Calculated properties

SrPtTeO6 [P312, No. 149] by r2SCANh+SOC → calculated Eg 3.54 eV
Ta3NbC2 [Pm, No. 6] by LDA → calculated Eg 0.00 eV